{"formula": "Ca5Pt2Ga", "sg": "I4/mcm", "xc": "r2SCAN", "computed band gap [eV]": 0.00}
{"formula": "RbPaSnS4", "sg": "Imma", "xc": "HSE06", "computed band gap [eV]": 1.42}
{"formula": "Sr3In9Ge2", "sg": "Immm", "xc": "r2SCAN", "computed band gap [eV]": 0.00}
{"formula": "Na2Pu2O7", "sg": "C2/m", "xc": "HSE06", "computed band gap [eV]": 1.86}
{"formula": "MgRuF6", "sg": "P-31c", "xc": "r2SCAN", "computed band gap [eV]": 0.63}
{"formula": "TlAgPbCl4", "sg": "P21/m", "xc": "r2SCAN+rVV10", "computed band gap [eV]": 3.21}
{"formula": "Co3Se8", "sg": "R-3", "xc": "HSE06", "computed band gap [eV]": 0.00}
{"formula": "RbTbP4O12", "sg": "P21/c", "xc": "HSE06", "remark": "4f levels left out", "computed band gap [eV]": 7.56}
{"formula": "NiGeP3", "sg": "Cc", "xc": "HSE06", "computed band gap [eV]": 0.00}
{"formula": "NaAg2InF6", "sg": "P21/c", "xc": "r2SCAN", "computed band gap [eV]": 2.12}
{"formula": "Pd2PtAu2", "sg": "R-3m", "xc": "HSE06", "computed band gap [eV]": 0.00}
{"formula": "Pd4AuSe8", "sg": "F-43m", "xc": "r2SCAN", "computed band gap [eV]": 0.00}
{"formula": "CsNpO4", "sg": "P4/mmm", "xc": "HSE06", "computed band gap [eV]": 2.47}
{"formula": "NaMgSb", "sg": "P4/nmm", "xc": "GW (G0W0@r2SCAN)", "computed band gap [eV]": 2.08}
{"formula": "AgRuO4", "sg": "I-4", "xc": "r2SCAN", "computed band gap [eV]": 0.00}
{"formula": "MgPtCuZn", "sg": "I-4m2", "xc": "r2SCAN", "computed band gap [eV]": 0.00}